Computed values

Calculations on ZrTiCuIn [P4mm, tetragonal] with PBEsol (remark: without LO-TO splitting) yield a maximum zone-center phonon frequency (no LO-TO splitting) of 229 cm-1.
With PBEsol, we obtain for MgTiRuIr [F-43m, cubic] (remark: without LO-TO splitting) a maximum zone-center phonon frequency (no LO-TO splitting) of 349 cm-1.
With r2SCAN, we obtain for Cs2MgI2Cl2 [I4/mmm, tetragonal] (under uniaxial strain of -2.25% in the [100] direction) (remark: without LO-TO splitting) a maximum zone-center phonon frequency (no LO-TO splitting) of 214 cm-1.
With r2SCAN, we obtain for CaLaNO [R3m] (remark: without LO-TO splitting) a maximum zone-center phonon frequency (no LO-TO splitting) of 489 cm-1.